wurtzite BeO (P63mc), S on O's site
functional: hybrid DFT (HSE06)
remark: a charge may not be stable
emission width at 300 K (electron capture at charge +1): 0.89 eV

wurtzite CdSe (P63mc), As on Cd's site
functional: DD-RSH-CAM
remark: a charge may not be stable
emission width at 300 K (electron capture at charge +2): 0.35 eV

monoclinic arsenic triselenide (P21/c), B_{i} center
functional: DD-RSH-CAM
remark: a lower state may be missing; this method missed its lab check on levels
emission width at 300 K (hole capture at charge 0): 0.39 eV

h-boron nitride, Ag_{i} center
functional: hybrid DFT (HSE06)
remark: a lower state may be missing; a charge may not be stable; this method missed its lab check on levels
emission width at 300 K (hole capture at charge 0): 0.64 eV

α-alumina, La_{Al} center
functional: hybrid DFT (HSE06)
remark: a charge may not be stable
emission width at 300 K (electron capture at charge +1): 0.90 eV

zircon-type hafnium silicate, Bi_{Hf} center
functional: hybrid DFT (HSE06)
remark: a charge may not be stable; this method missed its lab check on levels
emission width at 300 K (electron capture at charge 0): 0.74 eV

alpha-gallium nitride, Li_{Ga} center
functional: hybrid DFT (HSE06)
emission width at 300 K (electron capture at charge -1): 0.51 eV

2H-molybdenum ditelluride, Ge_{Te} center
functional: DD-RSH-CAM
remark: a lower state may be missing
emission width at 300 K (hole capture at charge -1): 0.33 eV

cubic zinc selenide, Ru_{i} center
functional: DD-RSH-CAM
remark: a lower state may be missing; this method missed its lab check on levels
emission width at 300 K (hole capture at charge 0): 0.37 eV

wurtzite AlN (P63mc), interstitial Ni
functional: DD-RSH-CAM
remark: a lower state may be missing; this method missed its lab check on levels
emission width at 300 K (hole capture at charge +1): 0.71 eV

ferroelectric lithium tantalate, Ru_{Ta} center
functional: DD-RSH-CAM
emission width at 300 K (hole capture at charge -1): 0.71 eV

zinc telluride (ZnTe) (F-43m), Re_{Zn} center
functional: DD-RSH-CAM
remark: a charge may not be stable
emission width at 300 K (hole capture at charge -1): 0.23 eV

zinc blende boron monophosphide (F-43m), Cu-for-B substitution
functional: hybrid DFT (HSE06)
remark: this method missed its lab check on levels
emission width at 300 K (electron capture at charge 0): 0.25 eV

4H-silicon carbide (P63mc), Cu_{Si} center, 2b site, CN = 4 (C), d_avg = 1.89 Å
functional: DD-RSH-CAM
remark: this method missed its lab check on levels
emission width at 300 K (hole capture at charge -2): 0.41 eV

α-aluminum fluoride, Zn_{i} center
functional: hybrid DFT (HSE06)
remark: a lower state may be missing; this method missed its lab check on levels
emission width at 300 K (hole capture at charge +1): 0.90 eV

rutile stannic oxide (P42/mnm), Er-for-Sn substitution
functional: DD-RSH-CAM
remark: a lower state may be missing; this method missed its lab check on levels
emission width at 300 K (electron capture at charge 0): 0.69 eV